The (110) surface of BSi2As (I-42d) (7.2 Å film) was studied in TASK, where its work function equals 4.54 eV.
The (001) facet of hafnium niobium antimonide HfNb2Sb (Cmcm) (d_slab = 5.3 Å) was studied in AM05, where its work function equals 3.42 eV.